1. Nb2Si in I4/mcm, (100) surface, 12.3 Å film: PBEsol E_vac − EF 3.77 eV
2. CaYCuSTe₂ in #63, Bi incorporated on the Ca sublattice (Bi_{Ca}), on 1 of 6 sublattice sites: PBEsol substitutional energy 4.18 eV
3. (100)-oriented ordered In₀.₆Al₀.₄Sb surface in #119, 9.0 Å thick: HSE12s calculated Eg^dir 1.338 eV
4. LaZnAl in C2/m, (110) surface, 15.8 Å film: r2SCAN+SOC (remark: doubtful: it includes the strain energy of another functional's geometry) γ_surf 1.34 J/m²
5. Sr₃PdSn₃Bi₂, slab cut parallel to the (101̄0) plane, ~14 Å thick, indexed on the ordered crystal's axes, outermost Sr replaced by Ba: PBEsol calculated energy band gap 0.00 eV
6. Ca₂Zn₇Al in #115: rev-vdW-DF2 near-Fermi-level density of states (DOS, window half-width ≈ 0.4 eV) 0.442 states/eV per atom
7. spinel ZnGa<sub>2</sub>O<sub>4</sub> in Fd-3m, B-for-Zn substitution, substitution level 1/8: r2SCAN lattice parameter a 8.293 angstrom, average distance from the dopant site to its 4 nearest neighbors 1.574 angstrom, change in average atomic volume -1.246 %
8. Hf₁₀MoGe₅ in #6, intermediate pair: PBEsol near-Fermi-level density of states (DOS, window half-width ≈ 0.4 eV) 0.661 states/eV per atom
9. (100)-oriented IrIn surface in #12, 12.0 Å thick: LDA (remark: doubtful: the cells may differ in a second way, such as a distortion that only some of them made, so their differences needn't come from the stated change) near-Fermi-level density of states (DOS, window half-width ≈ 0.2 eV) 0.637 states/eV per atom
10. wurtzite GaP in P63mc, Ta substituting for Ga, 1 in 18: LDA M_tot per cell 1.909 μ_B, largest atomic spin magnetic moment 0.888 μ_B
11. TaW₃S₂Se₆ in #156, N incorporated on the S sublattice (N_{S}) (site 2 of 2), on 1 of 6 sublattice sites: HSE06+D3(BJ) (remark: doubtful: it includes the strain energy of another functional's geometry) substitutional energy 2.39 eV
12. (101̄0)-oriented B8 BaO surface, 6.5 Å thick: HSE06 calculated Eg^dir 1.940 eV; vs experiment: bulk BaO (NaCl type, Fm-3m): smallest direct gap 3.98 eV (single crystal, 2 K, direct gap at X point)
13. Hf₃Pt₂Se₁₀ in #12, atomically thin sheet, 2 ML: r2SCAN+D3(BJ)+SOC ionisation energy 5.46 eV
14. TiAuAl, slab cut parallel to the (112̄0) plane, approximately 11 Å thick: HISS E_vac − EF 4.66 eV
15. ordered In₀.₄Al₀.₆P₀.₂Sb₀.₈ in #44, Sn incorporated on the Sb sublattice (Sn_{Sb}) (site 2 of 4), on 1 of 20 sublattice sites: PBEsol calculated HOMO-LUMO energy gap ΔEHL 0.000 eV
16. LiF₂H in #166, neutral H-site vacancy (V_{H}), 32-atom supercell, referenced to the pure elements: PBEsol formation enthalpy 4.17 eV